Calculated properties

* tetragonal Cs2SrF4 [#139], -1% biaxial strain in the (001) plane: DFT-PBEsol average volume per atom 23.1 Å³ per atom
* orthorhombic Mg3GeO [#74]: DFT-r2SCAN average volume per atom 14.8 Å³ per atom